Calculations on tetragonal Ta5As4 (space group I4/m) with DFT-r2SCAN yield an a-axis plasma energy of 2.2 eV and a ħω_p,c of 3.3 eV.